{"formula": "MgPbSnSe3", "sg": "P3m1", "xc": "PET-OMAD-S (machine-learned potential)", "E_form [eV atom⁻¹]": -0.72}